Computed values

| compound | symmetry | case | functional | remark | mean distance from Si to 2 O neighbours (for the defect's Si) [Å] |
|---|---|---|---|---|---|
| polar orthorhombic HfO2 | Pca21 | Mg(Hf)-Si(Hf) complex, q = -2, point group C1 | HSE06 at r²SCAN's lattice | the structure may be metastable in r2SCAN | 1.682 |